Simulation summary

Crystal  Space group  Theory  DOS near E_F (about ±0.4 eV) [states/eV per atom]
SnSi₄C₃Ge₂  P3m1  RPBE+D3  0.131